First-principles data

When a neutral Sn vacancy defect (Vac_Sn) in orthorhombic Sr5Ga2Sn in Fmmm (32-atom cell) is calculated with HSE06, the DOS near EF (about ±0.4 eV) is 0.700 states/eV per atom.

When Bi replacing Se (Bi_Se) in rhombohedral AgInSe2 in R-3m (12.5% Bi) is calculated with r2SCAN, the DOS near EF (about ±0.4 eV) is 0.303 states/eV per atom.

We ran LDA on orthorhombic Mg2La4HgSn in Pmmm and found that its DOS near EF (about ±0.4 eV) is 1.040 states/eV per atom.

When a neutral Mo vacancy defect (Vac_Mo) in cubic MoCr2 in Fd-3m (24-atom cell) is calculated with r2SCAN, the DOS near EF (about ±0.4 eV) is 1.023 states/eV per atom.

We ran LDA on trigonal Hf3ZrN2 in P-3m1 and found that its DOS near EF (about ±0.4 eV) is 0.691 states/eV per atom.

We ran PBEsol on a neutral Ta vacancy in TaGe2 in P3212 (27-atom cell) and found that its DOS near EF (about ±0.4 eV) is 0.331 states/eV per atom.

We ran optB88-vdW on Al replacing Ge (Al_Ge) (6-fold site) in monoclinic Ca3Mg4Ge4 in C2/m (1 in 12) and found that its DOS near EF (about ±0.4 eV) is 0.206 states/eV per atom.

We ran LDA on W replacing vanadium (W_V) (site 2 of 2) in hexagonal V4InC2Sb in P-6m2 (1 in 16) and found that its DOS near EF (about ±0.4 eV) is 0.801 states/eV per atom.

When Hf3S4Te2 in P-3m1 is calculated with HISS, the DOS near EF (about ±0.4 eV) is 0.101 states/eV per atom.

When orthorhombic Y3Ga in Cmmm is calculated with AM05, the DOS near EF (about ±0.4 eV) is 1.190 states/eV per atom.

We ran HSEsol on cubic Ta6SnAu in Pm-3 and found that its DOS near EF (about ±0.4 eV) is 0.999 states/eV per atom and its enthalpy of mixing ΔH_mix from the Pm-3n end members Ta3Sn and Ta3Au is 42.91 meV/atom.

When tetragonal Ba2NiPd3P8 in P-4m2 is calculated with HISS+SOC, the DOS near EF (about ±0.4 eV) is 0.203 states/eV per atom and the enthalpy of mixing ΔH_mix from the I4/mmm end members BaPd2P4 and BaNi2P4 is 9.583 meV/atom.